{"formula": "CaYIr2Ga", "sg": "Imm2", "xc": "DFT (PBEsol)", "elastic Debye temperature [K]": 265.8}
{"formula": "Y4CuZn2Ga", "sg": "R-3m", "case": "(11-20) slab, 7.4-Å-thick slab", "xc": "HSE06 hybrid DFT", "calculated band gap [eV]": 0.00}
{"formula": "Ag4Cu", "sg": "P4/mmm", "case": "(110) surface, 8.0 Å film", "xc": "DFT-LDA", "work function [eV]": 4.55}
{"formula": "K2PbSn2Se4", "sg": "C2/m", "case": "(010) slab, 6.2-Å-thick slab", "xc": "r²SCAN+rVV10", "electron affinity [eV]": 3.21}
{"formula": "Ti3Ir", "sg": "Immm", "case": "(010) slab, 4.4-Å-thick slab", "xc": "r²SCAN+SOC", "remark": "doubtful: it includes the strain energy of another functional's geometry", "surface energy [J/m²]": 2.10}
{"formula": "Mg2RhGa", "sg": "P63/mmc", "xc": "r²SCAN+SOC", "density of states within about 0.4 eV of the Fermi level [states/eV per atom]": 0.501}
{"formula": "GeSi11", "sg": "P31m", "case": "neutral Ge-on-Si antisite (site 4 of 5), 36-atom cell", "xc": "DD-RSH-CAM", "calculated widest gap near the Fermi level [eV]": 0.860, "calculated gap between filled and empty levels [eV]": 0.860}
{"formula": "MgV2O4", "sg": "P3m1", "case": "Sn_V (site 6 of 6), site fraction 1/12", "xc": "MS0", "remark": "doubtful: the cell isn't fully relaxed", "substitution energy [eV]": 3.60}